Simulation summary

Within DFT-HSE06, a Hf atom (bonded to 5 O at 1.93 to 2.11 Å; 2.2 Å from the defect's centre; 4.1 Å into the amorphous Hf0.5Zr0.5O2 from the SiO2/Hf0.5Zr0.5O2 interface nearest the channel's lower face) at an O vacancy (charge +2; 2.8 Å into the amorphous Hf0.5Zr0.5O2 from the SiO2/Hf0.5Zr0.5O2 interface nearest the channel's lower face) in a stack of Hf0.5Zr0.5O2/SiO2/Si(001) (remark: one small model of the interface; atoms move off their sites; the defect has rebonded away from its first site) is found to have an intrinsic-atomic-orbital (IAO) charge of Hf (ground state) of 1.53 e.

A Hf atom (bonded to 6 O at 2.01 to 2.21 Å; bonded to the added O; 1.4 Å into the amorphous HfO2 from the interface) at interstitial O (charge +2; 1.8 Å into the amorphous HfO2 from the interface) in a stack of a-HfO2/a-SiO2 stack was studied in DFT-HSE06 (remark: one small model of the interface; includes a wider rearrangement of the stack; atoms move off their sites), where its intrinsic-atomic-orbital (IAO) charge of Hf (ground state) equals 1.59 e.